{"compound": "MnIrPtGa", "space_group": "I-4m2", "method": "r²SCAN", "electric field gradient (EFG) Vzz at iridium nuclei [×10²¹ V/m²]": 15.0, "(Vxx − Vyy)/Vzz at the Ir site": 0.00}
{"compound": "Sr2GaNbO6", "space_group": "No. 87", "system": "praseodymium dopant on a strontium site", "method": "r²SCAN with HSE06 band edges", "remark": "further charges may be stable; 4f levels left out", "(+1/0) thermodynamic transition level below the conduction band edge [eV]": 0.64}
{"compound": "Ti2MoIr", "space_group": "No. 123", "method": "r²SCAN", "electric field gradient (EFG) Vzz at iridium nuclei [×10²¹ V/m²]": 24.4, "(Vxx − Vyy)/Vzz at the Ir site": 0.00, "Ir NQCC (absolute value) [MHz]": 482, "position of the highest-frequency peak in the iridium NQR spectrum [MHz]": 241}
{"compound": "Y3Ni2IrIn3", "space_group": "P-62m", "method": "r²SCAN", "electric field gradient (EFG) Vzz at iridium nuclei [×10²¹ V/m²]": 13.1, "(Vxx − Vyy)/Vzz at the Ir site": 0.00, "Ir NQCC (absolute value) [MHz]": 257, "position of the highest-frequency peak in the iridium NQR spectrum [MHz]": 129, "(Vxx − Vyy)/Vzz at the In site": 0.05}
{"compound": "SrNiN", "space_group": "P42/mmc", "method": "r²SCAN", "B/G ratio": 2.08, "compressional wave velocity [km/s]": 5.59, "transverse sound velocity [km/s]": 3.03, "average sound velocity [km/s]": 3.38, "Debye temperature [K]": 394, "κ_min [W/m·K]": 0.99}
{"compound": "Ag3MnI2F6", "space_group": "C2/m", "method": "r²SCAN", "T_Curie [K]": 22, "TMF [K]": 26, "asymptotic Curie temperature [K]": 26, "spin-wave stiffness constant D [meV Å²]": 56, "exchange stiffness A [pJ/m]": 0.27}
{"compound": "TaNiB2", "space_group": "No. 62", "method": "r²SCAN with spin–orbit coupling", "remark": "The undoped crystal's own electrons and holes change the coefficient by 10 μV/K or more up to 10²¹ per cm³ at 300 K, up to 10²¹ at 600 K and up to 10²¹ at 900 K, and the second set's often at heavier doping and lower temperature too. Those values hang on the overlap, and on giving electrons and holes the same relaxation time. r2SCAN can close a real gap. HSE06 gives these bands no gap", "Seebeck coefficient at zero doping and T = 300 K [uV/K]": 2, "Seebeck coefficient at zero doping and T = 900 K [uV/K]": 2}
{"compound": "NbPdPt", "space_group": "Cmcm", "method": "r²SCAN", "electric field gradient (EFG) Vzz at platinum nuclei [×10²¹ V/m²]": 8.41, "(Vxx − Vyy)/Vzz at the Pt site": 0.58}
{"compound": "Ti2MoFe", "space_group": "No. 123", "method": "r²SCAN", "magnon band width [meV]": 503, "minimum spin-wave velocity [km/s]": 13}
{"compound": "β-Tl2TeO3", "system": "niobium dopant on a tellurium site, growth conditions giving the lowest defect formation energy", "method": "r²SCAN+rVV10 with HSE06 band edges", "formation energy in the +1 charge state with the Fermi level at the valence band maximum [eV]": -0.02, "formation energy in the 0 charge state with the Fermi level at the valence band maximum [eV]": 2.03, "formation energy in the -1 charge state with the Fermi level at the valence band maximum [eV]": 3.55}
{"compound": "Mg2Hg2OF6", "space_group": "Fd-3m", "method": "r²SCAN", "electric field gradient (EFG) Vzz at mercury nuclei [×10²¹ V/m²]": -29.1, "(Vxx − Vyy)/Vzz at the Hg site": 0.00}
{"compound": "Ca3OsN3", "space_group": "No. 176", "system": "189Os Mössbauer effect", "method": "r²SCAN", "nuclear quadrupole coupling constant of osmium [mm/s]": 23.99, "electric field gradient (EFG) Vzz at osmium nuclei [×10²¹ V/m²]": 33.7, "(Vxx − Vyy)/Vzz at the Os site": 0.00}
{"compound": "Cs3KAu2H6", "space_group": "No. 164", "system": "197Au Mössbauer effect", "method": "r²SCAN+rVV10", "Au quadrupole splitting [mm/s]": 10.36, "electric field gradient (EFG) Vzz at gold nuclei [×10²¹ V/m²]": 97.7, "(Vxx − Vyy)/Vzz at the Au site": 0.00}
{"compound": "VCr3Rh4", "space_group": "No. 139", "method": "r²SCAN", "Néel temperature TN [K]": 750}
{"compound": "Ir2PdZn8", "space_group": "No. 65", "method": "r²SCAN", "electric field gradient (EFG) Vzz at iridium nuclei [×10²¹ V/m²]": -7.47, "(Vxx − Vyy)/Vzz at the Ir site": 0.99, "Ir NQCC (absolute value) [MHz]": 147, "position of the highest-frequency peak in the iridium NQR spectrum [MHz]": 84.8}
{"compound": "a-AlMgO (atomic ratio Al:Mg:O = 28.6:14.3:57.1)", "system": "chromium dopant on a magnesium site, mean value for the sites sampled", "method": "HSE", "remark": "this method missed its lab check; a learned potential made the glass", "vertical trap level above the valence band edge for q = 0 → +1 [eV]": 0.96, "vertical transition level (0 → +1), depth below the conduction band minimum [eV]": 4.21, "vertical trap level above the valence band edge for q = -1 → 0 [eV]": 3.43, "vertical transition level (-1 → 0), depth below the conduction band minimum [eV]": 1.75}
{"compound": "K2(OH)Br", "space_group": "P21/m", "system": "F on O's site, in the growth that favours it most", "method": "r²SCAN with HSE06 band edges", "formation energy in the +1 charge state with the Fermi level at the valence band maximum [eV]": -0.75}
{"compound": "YRh2Ir3", "space_group": "No. 191", "method": "r²SCAN", "electric field gradient (EFG) Vzz at rhodium nuclei [×10²¹ V/m²]": -2.60, "electric field gradient (EFG) Vzz at iridium nuclei [×10²¹ V/m²]": -10.0, "(Vxx − Vyy)/Vzz at the Ir site": 0.49}
{"compound": "Sc2Pd3Au2", "space_group": "No. 12", "system": "197Au Mössbauer effect", "method": "r²SCAN", "Au quadrupole splitting [mm/s]": -1.13, "electric field gradient (EFG) Vzz at gold nuclei [×10²¹ V/m²]": -9.52, "(Vxx − Vyy)/Vzz at the Au site": 0.87}
{"compound": "CuWO3F2", "space_group": "P21/m", "method": "r²SCAN", "RMS atomic displacement (Cu, a axis, 298 K) [angstrom]": 0.107, "rms displacement u_rms of Cu along [010] at T = 298 K [angstrom]": 0.088, "u_rms of Cu along c at 298 K [angstrom]": 0.073, "RMS atomic displacement (W, a axis, 298 K) [angstrom]": 0.057, "rms displacement u_rms of W along [010] at T = 298 K [angstrom]": 0.073, "u_rms of W along c at 298 K [angstrom]": 0.060}
{"compound": "monoclinic ZrO2", "space_group": "P21/c", "system": "Ta on Zr's site", "method": "r²SCAN with HSE06 band edges", "E_ZPL (hole capture, initial charge 0) [eV]": 4.33}
{"compound": "Ba8PdPt2Au", "space_group": "No. 10", "system": "197Au Mössbauer effect", "method": "r²SCAN", "Au quadrupole splitting [mm/s]": 1.25, "electric field gradient (EFG) Vzz at gold nuclei [×10²¹ V/m²]": 11.8, "(Vxx − Vyy)/Vzz at the Au site": 0.19}
{"compound": "Al0.3125Ga0.6875As0.5625P0.4375–InAlP (In fraction 0.4375) heterointerface (substrate: GaAs(001))", "method": "HSE06 with spin–orbit coupling", "CBO (In0.4375Al0.5625P − Al0.3125Ga0.6875As0.5625P0.4375) [eV]": -0.103}
{"compound": "Co2PdGe2", "space_group": "P4/mbm", "method": "r²SCAN with spin–orbit coupling", "orbital moment per Co atom (M ∥ a) [Bohr magnetons]": 0.024}